{"compound": "HfSeTe", "system": "2D sheet, ε_biax = +4.8% in plane", "method": "DFT (PBE)", "remark": "doubtful", "ionization potential [eV]": 5.11}
{"compound": "Na₂H₆SnSe₆", "system": "2D sheet", "method": "PBEsol+D3(BJ)", "ionization potential [eV]": 5.39}
{"compound": "PbS", "system": "2D sheet, keeping the PbSe lattice", "method": "DFT (LDA)", "ionization potential [eV]": 4.94}
{"compound": "PbTiCl3I3", "system": "sheet", "method": "WC", "ionization potential [eV]": 6.41}
{"compound": "MoO₃", "system": "2D sheet", "method": "DFT (PBEsol)", "ionization potential [eV]": 8.47}
{"compound": "Zr₂P₂ClBr", "system": "2D sheet", "method": "DFT (PBEsol)", "remark": "doubtful", "ionization potential [eV]": 4.08}
{"compound": "Bi₃SbSe₆", "system": "2D sheet", "method": "DFT (PBEsol)", "ionization potential [eV]": 5.76}
{"compound": "Ga₂SeS", "system": "2D sheet", "method": "WC", "remark": "doubtful", "ionization potential [eV]": 6.19}
{"compound": "AgI", "system": "2D sheet", "method": "PBEsol+D3(BJ)", "ionization potential [eV]": 5.48}
{"compound": "SnO", "system": "2D sheet, uniaxial ΔL/L0 = +1% along the in-plane direction orthogonal to a shortest lattice vector", "method": "HSE06@PBE", "ionization potential [eV]": 6.01}
{"compound": "AuAlSe₂", "system": "2D sheet, ε_biax = +0.75% in plane", "method": "RPBE", "remark": "doubtful", "ionization potential [eV]": 5.22}
{"compound": "InGaTe₂", "system": "2D sheet", "method": "DFT (r2SCAN)", "remark": "doubtful", "ionization potential [eV]": 5.57}